When half-Heusler LiInSn is calculated with PBEsol, the frequency of the lowest Γ-point optical mode (negative values denote imaginary frequencies) is 157.0 cm^-1. When LuAl3O6 in R3 is calculated with PBEsol, the frequency of the lowest Γ-point optical mode (negative values denote imaginary frequencies) is 154.1 cm^-1, the mean high-frequency relative permittivity is 3.717, the n_avg (long-wavelength limit, mean over directions) is 1.928 and the birefringence (ne − no) is -0.036. We ran MACE-MPA-0+D3(BJ) (machine-learned potential) on La2Se2HI in Pmm2 and found that its frequency of the lowest Γ-point optical mode (negative values denote imaginary frequencies) is 26.47 cm^-1. We ran PBE on AgSbSeTe in P3m1 (+2% biaxial strain in the (0001) plane) and found that its frequency of the lowest Γ-point optical mode (negative values denote imaginary frequencies) is 32.63 cm^-1. When InGaY2N4 in P-42m is calculated with SevenNet-l3i5+D3(BJ) (machine-learned potential), the frequency of the lowest Γ-point optical mode (negative values denote imaginary frequencies) is 105.5 cm^-1. We ran r²SCAN on GeSiO4 in P21 and found that its frequency of the lowest Γ-point optical mode (negative values denote imaginary frequencies) is 68.98 cm^-1. When Pb2ZrSnO6 in Fm-3m is calculated with PBEsol, the frequency of the lowest Γ-point optical mode (negative values denote imaginary frequencies) is -171.4 cm^-1. We ran PET-MAD-S 1.6 (machine-learned potential) on PbMgF4 in Pmn2_1 and found that its frequency of the lowest Γ-point optical mode (negative values denote imaginary frequencies) is -173.0 cm^-1. When CaRh2 in Fd-3m (at 7.5 GPa) is calculated with PBE, the frequency of the lowest Γ-point optical mode (negative values denote imaginary frequencies) is 90.26 cm^-1. When cubic LAO (+2% biaxial strain in the (001) plane, other dimensions held) is calculated with PET-MAD-S 1.6 (machine-learned potential), the frequency of the lowest Γ-point optical mode (negative values denote imaginary frequencies) is 118.4 cm^-1. We ran PET-MAD-S 1.6 (machine-learned potential) on β-tin nitride in P6_3/m and found that its frequency of the lowest Γ-point optical mode (negative values denote imaginary frequencies) is 45.28 cm^-1. When ordered HgS0.5Se0.5 in P3m1 (-1% biaxial strain in the (0001) plane) is calculated with PBE, the frequency of the lowest Γ-point optical mode (negative values denote imaginary frequencies) is 20.82 cm^-1. When Ca2Sc2CAs2 in P-6m2 (+2.4% uniaxial strain along [0001]) is calculated with PET-MAD-S 1.6 (machine-learned potential), the frequency of the lowest Γ-point optical mode (negative values denote imaginary frequencies) is 70.20 cm^-1. We ran PBE+D3 on lutetium fluoride in P-3m1 (-2.4% uniaxial strain along [0001]) (remark: doubtful) and found that its frequency of the lowest Γ-point optical mode (negative values denote imaginary frequencies) is 90.43 cm^-1. We ran LDA on zinc-blende gallium nitride (+0.8% uniaxial strain along [001]) and found that its frequency of the lowest Γ-point optical mode (negative values denote imaginary frequencies) is 549.4 cm^-1. When Hg2AsBr in R3m is calculated with LDA, the frequency of the lowest Γ-point optical mode (negative values denote imaginary frequencies) is 16.85 cm^-1. When Ga2AlN3 in P3m1 (+3% biaxial strain in the (0001) plane, other dimensions held) is calculated with PET-MAD-S 1.6 (machine-learned potential), the frequency of the lowest Γ-point optical mode (negative values denote imaginary frequencies) is 129.2 cm^-1. We ran PBE on LiMg in P-6m2 (-1.5% biaxial strain in the (10-10) plane) and found that its frequency of the lowest Γ-point optical mode (negative values denote imaginary frequencies) is 141.8 cm^-1. We ran MACE-MPA-0 (machine-learned potential) on La2FeZrS6 in Fm-3m and found that its frequency of the lowest Γ-point optical mode (negative values denote imaginary frequencies) is -166.2 cm^-1. We ran MACE-MPA-0+D3(BJ) (machine-learned potential) on HfPtS4 in P2/m (-3% uniaxial strain along [001]) and found that its frequency of the lowest Γ-point optical mode (negative values denote imaginary frequencies) is 39.18 cm^-1. When CuAu-ordered GaAlAs2 in P-4m2 (+1% biaxial strain in the (001) plane) is calculated with PET-OMat-S (machine-learned potential), the frequency of the lowest Γ-point optical mode (negative values denote imaginary frequencies) is 86.35 cm^-1. When Ga2BP2Sb in P3m1 is calculated with PBE, the frequency of the lowest Γ-point optical mode (negative values denote imaginary frequencies) is 49.89 cm^-1. When Pb2AlTaO6 in P4/mmm (-0.5% biaxial strain in the (001) plane) is calculated with PBE, the frequency of the lowest Γ-point optical mode (negative values denote imaginary frequencies) is 24.48 cm^-1, the mean high-frequency relative permittivity is 6.582 and the n_avg (long-wavelength limit, mean over directions) is 2.565. When ScInGa2O6 in R3 (+0.8% biaxial strain in the (0001) plane) is calculated with PBE, the frequency of the lowest Γ-point optical mode (negative values denote imaginary frequencies) is 131.6 cm^-1, the mean high-frequency relative permittivity is 4.760, the n_avg (long-wavelength limit, mean over directions) is 2.182 and the birefringence (ne − no) is -0.080.